Bi1 Ca2 S1 in R-3m, (11-20) facet, film 8.0 angstroms in thickness by optPBE-vdW → work function φ 3.60 eV